[ωB97M-V without VV10//ωB97X-D3(BJ)] gaseous W(O)Me, name: methyloxotungsten: electric dipole moment = 2.89 D
[ωB97M-V without VV10//ωB97X-D3(BJ)] gaseous SnH2(SiH3), name: dihydrido(silyl)tin: electric dipole moment = 0.35 D